Zr3TaCo8 (space group R3m) / r2SCAN / magnitude of m$_{s}$(Co) with SOC: 1.40 Bohr magnetons / total spin moment M$_{spin}$ with spin–orbit coupling (SOC): 8.87 μB per formula unit
CaAuZn2Al (space group Imm2) / r2SCAN / ρλ along the worst axis: 13.0 ×10⁻¹⁶ Ω m²
AuLaO$_{2}$ (space group R$\bar{3}$m) / r2SCAN / K$_{0}$: 106 GPa
BaCuBi3 (space group Pmn21) / r²SCAN+rVV10 / DOS at the Fermi level (SOC included): 0.48 per eV per atom
Ba$_{4}$Pt$_{3}$Zn (space group Pmm2) / r2SCAN / K$_{0}$: 36 GPa
Y3Co2 (space group Cmmm) / r2SCAN / density of electronic states at ε$_{F}$: 0.46 per eV per atom
GePd$_{2}$Sr (space group Pnma) / r2SCAN / absorptive part ε$_{2}$ of the interband dielectric function averaged from 800 to 2500 nm: 24
Al$_{2}$As$_{2}$Ga$_{2}$O$_{9}$ (space group Pbam) / r2SCAN / ΔE(VB1–VB2): 0.00 eV
Mn$_{2}$NbZr (space group P4/mmm) / r2SCAN / absorptive part ε$_{2}$ of the interband dielectric function averaged from 800 to 2500 nm: 29
Ca$_{2}$Cu$_{4}$Ge$_{3}$Zn (space group P$\bar{4}$m2) / r2SCAN / L*: 81 / CIELAB a*: 0.00 / CIE 1976 b* coordinate: 9 / C*$_{ab}$: 9
In$_{2}$Mg$_{7}$Rh$_{2}$ (space group Immm) / r2SCAN / shear modulus: 25.8 GPa / E-modulus: 67.8 GPa / negative ratio of transverse to axial strain: 0.31 / mass per unit volume: 4.64 g/cm³ / inverse volume compressibility: 57.8 GPa / universal anisotropy index (5G_V/G$_{R}$ + K$_{V}$/K$_{R}$ − 6): 1.7
CuRh$_{2}$Zn (space group C2/m) / r2SCAN / avg. Bader vol. (Rh): 15.2 Å³ / avg. Bader vol. (Cu): 11.3 Å³ / avg. Bader vol. (Zn): 11.0 Å³
Ga$_{10}$La$_{3}$Ni (space group Pmmm) / r2SCAN / La 5d contribution to N(E$_{F}$) in states per eV per La atom: 0.53 / La 4f contribution to N(E$_{F}$) in states per eV per La atom: 0.075 / Ni 3d contribution to N(E$_{F}$) in states per eV per Ni atom: 0.28 / Ga 4s contribution to N(E$_{F}$) in states per eV per Ga atom: 0.030 / Ga 4p contribution to N(E$_{F}$) in states per eV per Ga atom: 0.17
BrCoO$_{2}$Ra (space group Cmcm) / r²SCAN+U / E$_{form}$: -2.0 eV/atom
Cu3MgCo4O12 (space group Im-3) / r²SCAN+U / density of electronic states at ε$_{F}$: 0.35 per eV per atom
Be$_{2}$K$_{2}$Na$_{4}$O$_{5}$ (space group P4$_{2}$/mnm) / r²SCAN + spin-orbit coupling / valence-band spin splitting: 0.00 meV / valence-band linear Rashba/Dresselhaus spin-splitting coefficient: 0.00 eV Å / spin-orbit-induced spin splitting in the conduction band: 0.00 meV / spin-splitting parameter α of the conduction band: 0.00 eV Å